Relaxed structures from a DFT study of gaseous Zr(OMe)4(SMe2); name: (dimethyl sulfide)tetramethoxozirconium

They can include metastable forms and fragments. An ion may have rearranged or come apart. Learned potentials proposed many of the starting structures.

The neutral form of Zr(OMe)4(SMe2) (6 C, 18 H, 4 O, 1 S and 1 Zr atoms, singlet), relaxed in ωB97X-D3(BJ):
30
pbc="F F F"
Zr 0.75 0.072 0.075
C 0.078 0.938 3.193
O 0.539 0.438 1.98
H 0.873 1.497 3.719
H -0.777 1.627 3.048
H -0.253 0.119 3.859
C 3.904 -0.956 -0.052
O 2.558 -0.606 -0.045
H 4.484 -0.288 -0.714
H 4.336 -0.891 0.964
H 4.04 -1.993 -0.412
C 0.168 -2.816 -1.016
O -0.208 -1.537 -0.583
H -0.29 -3.596 -0.378
H 1.265 -2.953 -0.985
H -0.168 -2.992 -2.055
C 0.438 2.769 -1.812
O 0.766 1.586 -1.157
H 0.235 2.585 -2.883
H 1.265 3.499 -1.748
H -0.46 3.241 -1.368
C -2.517 0.513 -1.465
S -1.957 0.917 0.191
C -2.703 -0.429 1.114
H -2.067 1.246 -2.147
H -3.612 0.582 -1.529
H -2.167 -0.494 -1.73
H -2.343 -1.386 0.713
H -3.799 -0.367 1.068
H -2.377 -0.326 2.158

The cation of Zr(OMe)4(SMe2) (6 C, 18 H, 4 O, 1 S and 1 Zr atoms, charge +1, doublet), relaxed in ωB97X-D3(BJ):
30
pbc="F F F"
Zr 0.805 -0.14 0.326
C 0.352 0.155 3.586
O 0.422 0.088 2.18
H 1.363 0.115 4.023
H -0.128 1.098 3.894
H -0.238 -0.689 3.978
C 4.069 -0.146 -0.165
O 2.664 -0.073 -0.052
H 4.43 0.649 -0.837
H 4.537 -0.017 0.824
H 4.365 -1.123 -0.578
C -0.36 -3.063 -0.639
O -0.098 -1.705 -0.353
H -0.552 -3.622 0.291
H 0.497 -3.521 -1.16
H -1.248 -3.147 -1.288
C 0.364 2.679 -1.033
O -0.116 1.382 -0.688
H 0.122 2.907 -2.084
H 1.46 2.711 -0.917
H -0.086 3.445 -0.382
C -2.247 0.087 -2.346
S -2.419 1.351 -1.107
C -2.766 0.398 0.357
H -1.952 0.58 -3.282
H -3.219 -0.411 -2.478
H -1.482 -0.634 -2.025
H -2.158 -0.517 0.371
H -3.835 0.135 0.353
H -2.545 1.029 1.228

The anion of Zr(OMe)4(SMe2) (6 C, 18 H, 4 O, 1 S and 1 Zr atoms, charge -1, doublet), relaxed in ωB97X-D3(BJ):
30
pbc="F F F"
Zr 0.569 -0.114 0.023
C 0.829 1.655 2.801
O 0.898 1.209 1.498
H 1.822 1.624 3.3
H 0.472 2.706 2.855
H 0.138 1.038 3.413
C 3.592 -0.619 0.751
O 2.389 -0.954 0.147
H 4.354 -0.318 0
H 3.481 0.224 1.464
H 4.011 -1.478 1.315
C 0.206 -3.029 -1.22
O -0.151 -1.703 -1.032
H -0.402 -3.714 -0.588
H 1.271 -3.209 -0.967
H 0.056 -3.34 -2.277
C 0.22 2.73 -1.211
O 0.452 1.372 -1.376
H 0.619 3.31 -2.071
H 0.689 3.123 -0.287
H -0.867 2.968 -1.139
C -2.531 0.385 -1.696
S -2.17 0.429 0.07
C -2.948 -1.129 0.516
H -2.037 1.253 -2.15
H -3.616 0.423 -1.876
H -2.086 -0.527 -2.117
H -2.43 -1.941 -0.015
H -4.023 -1.108 0.27
H -2.808 -1.264 1.595

The neutral form of Zr(OMe)3(SMe2) (5 C, 15 H, 3 O, 1 S and 1 Zr atoms, doublet), relaxed in ωB97X-D3(BJ):
25
pbc="F F F"
Zr 0.041 0.448 0.68
C 1.114 1.415 -2.253
O 0.795 0.645 -1.134
H 1.941 0.953 -2.824
H 1.432 2.435 -1.967
H 0.248 1.509 -2.935
C -3.079 -0.384 1.416
O -1.709 -0.284 1.187
H -3.3 -0.382 2.499
H -3.486 -1.324 0.995
H -3.629 0.457 0.955
C 0.698 3.179 2.463
O 0.405 2.071 1.669
H 0.997 4.041 1.84
H 1.526 2.956 3.159
H -0.182 3.478 3.062
C -0.663 -2.41 -1.235
S 0.455 -2.231 0.161
C 2.031 -2.306 -0.692
H -0.469 -1.616 -1.971
H -1.682 -2.301 -0.841
H -0.549 -3.401 -1.697
H 2.157 -3.287 -1.173
H 2.818 -2.169 0.063
H 2.09 -1.493 -1.428

The cation of Zr(OMe)3(SMe2) (5 C, 15 H, 3 O, 1 S and 1 Zr atoms, charge +1, singlet), relaxed in ωB97X-D3(BJ):
25
pbc="F F F"
Zr -0.654 0.111 0.066
C -2.734 -1.228 -2.12
O -1.77 -0.737 -1.205
H -2.617 -0.726 -3.092
H -3.747 -1.041 -1.732
H -2.594 -2.311 -2.251
C -2.086 0.718 2.977
O -1.387 0.405 1.786
H -1.801 0.006 3.766
H -1.834 1.739 3.302
H -3.171 0.647 2.805
C 0.939 2.74 -1.139
O 0.387 1.547 -0.614
H 0.722 3.584 -0.465
H 0.512 2.948 -2.132
H 2.03 2.63 -1.234
C 1.97 -1.731 -1.144
S 1.209 -1.692 0.489
C 2.397 -0.722 1.435
H 2.166 -0.714 -1.512
H 1.273 -2.25 -1.816
H 2.905 -2.304 -1.083
H 3.333 -1.291 1.513
H 2.576 0.253 0.961
H 1.977 -0.582 2.441

The anion of Zr(OMe)3(SMe2) (5 C, 15 H, 3 O, 1 S and 1 Zr atoms, charge -1, singlet), relaxed in ωB97X-D3(BJ):
25
pbc="F F F"
Zr 0.157 1.152 0.734
C 2.03 0.603 -1.979
O 1.212 0.738 -0.872
H 3.101 0.649 -1.699
H 1.843 1.407 -2.719
H 1.861 -0.366 -2.492
C -2.167 -1.019 1.72
O -1.178 -0.211 1.2
H -1.981 -1.259 2.787
H -2.235 -1.985 1.175
H -3.164 -0.536 1.655
C 0.614 3.932 2.517
O 0.412 2.778 1.788
H -0.295 4.567 2.528
H 1.439 4.541 2.096
H 0.875 3.704 3.571
C 0.665 -2.718 -0.569
S -0.16 -2.926 -2.155
C -1.219 -1.471 -2.136
H 1.209 -1.765 -0.527
H 1.372 -3.553 -0.456
H -0.059 -2.74 0.258
H -1.924 -1.508 -1.294
H -1.781 -1.463 -3.082
H -0.626 -0.551 -2.051
